Simulation summary

clean (100)-oriented TiN surface, reaction RuO4 → RuO3* + O* at a full inhibitor layer of (dimethylamino)dimethyl(octyl)silane (bound by SiMe2(nOct)(NMe2) → SiC12H28N* + ½ H2; 1.1 per nm²), less one molecule per cell,, 1.78 nm² supercell, gas pressure 10 Pa by transition-state theory on rev-vdW-DF2//r²SCAN+rVV10 (remark: not checked against measurements; from a constrained structure, not a true saddle; its electronic state is in doubt; no saddle was found; with estimated vibrations) → decadic logarithm of the reaction probability per incident molecule at 250 °C 0.0